First-principles data

Calculations on B bound to the Si vacancy in NbSi2 (niobium disilicide) [P6_222, hexagonal] (boron with 7 Si and 5 Nb in its coordination shell) with r2SCAN yield a closest B-Si contact of 2.43 Å, a closest B-Nb contact of 2.57 Å and a B–vacancy distance (vacancy on the nearest ideal Si site) of 0.03 Å.